First-principles data

| crystal | symmetry | functional | remark | phonon-limited electrical resistivity along a at 673 K [μΩ cm] | phonon-limited electrical resistivity along b at 673 K [μΩ cm] | electron-phonon resistivity at 673 K along [001] [μΩ cm] | phonon-limited electrical resistivity at 673 K, averaged over directions [μΩ cm] |
|---|---|---|---|---|---|---|---|
| CaAg2 | Imma | r²SCAN+SOC + Boltzmann transport | the same calculation in r2SCAN missed its lab check | 13.6 | 24.9 | 19.4 | 18.1 |
| TaIr | Pmma | RPBE + Boltzmann transport | the same calculation in r2SCAN missed its lab check; the phonons aren't converged; the lattice has imaginary phonons at 295 K in one or more functionals; the mean free path is too short for Boltzmann transport to be reliable | 134 | 72.0 | 77.4 | 87.4 |